First-principles data

Crystal & Space group & Method & Speed of sound (longitudinal, polycrystalline) [km s⁻¹] & v$_t$ (polycrystal) [km s⁻¹] & θ$_D$ from the mean sound velocity [K] \\
\hline
MnPb$_4$ & Im$\bar{3}$m, cubic & MACE-MPA-0 (machine-learned potential) & 2.091 & 0.875 & 94.08 \\
V2MoCu & Fm-3m & PET-OMat-S (machine-learned potential) & 5.467 & 2.438 & 342.1 \\
Ba3GeO5 & P-43m & SevenNet-l3i5 (machine-learned potential) & 4.439 & 2.136 & 263.4 \\
Nb5VN3 & Cm & GGA-PBEsol & 7.512 & 4.100 & 583.1 \\
Zr$_3$Pt$_6$Fe$_2$Co & C2/m, monoclinic & GGA-PBEsol & 5.035 & 2.777 & 373.4 \\
BaScMg & Imma, orthorhombic & GGA-PBEsol & 3.266 & 1.623 & 169.4 \\
Mg$_2$Rh$_6$C & Fm$\bar{3}$m, cubic & PET-MAD-S 1.6 (machine-learned potential) & 5.877 & 3.112 & 435.2 \\
Fe3CoNi2Ge2 & Fmmm & GGA-PBEsol & 5.876 & 2.932 & 437.1 \\
BaAg2HfSeS3 & P1 & GGA-PBEsol & 3.002 & 1.393 & 160.3 \\
WMoIrAl & F$\bar{4}$3m, cubic & MACE-MPA-0 (machine-learned potential) & 5.478 & 2.423 & 331.9 \\
ordered Al$_{0.5}$In$_{1.5}$S$_2$Se & Cm, monoclinic & GGA-PBEsol & 3.080 & 1.776 & 191.8 \\
Mg$_2$Y$_6$Ga$_3$Si & I4mm, tetragonal & GGA-PBEsol & 4.486 & 2.418 & 282.1 \\